[PBEsol] (100)-oriented monoclinic AlN3Sc2 surface [C2/m], 13.8 Å film: electron affinity (EA) = 3.56 eV
[PBEsol] tetragonal CdMoO6Te [P-421m], freestanding sheet, 2 layers: electron affinity (EA) = 5.07 eV
[PBEsol] (11-20)-oriented rhombohedral indium trifluoride surface [R-3c], 10.8 Å film: electron affinity (EA) = 6.64 eV
[PBEsol+D3] (11-20)-oriented trigonal Cd2IP surface [P3m1], 10.9 Å film: electron affinity (EA) = 4.04 eV
[r2SCAN] wurtzite InAs [P63mc], (11-20) surface, 6.4 Å film: electron affinity (EA) = 4.11 eV; vs measured: InAs (phase not stated): electron affinity = 4.9 eV (vacuum-cleaved surface)
[r2SCAN] (0001)-oriented alpha-quartz silicon(IV) oxide surface, 10.9 Å film: electron affinity (EA) = 4.24 eV; vs measured: SiO2 (amorphous): electron affinity = 0.9 eV (298 K)
[PBE] (11-20)-oriented trigonal AlP2Sc surface [P3m1], 8.0 Å film: electron affinity (EA) = 3.75 eV
[HSEsol] indium tribromide, freestanding sheet: electron affinity (EA) = 3.95 eV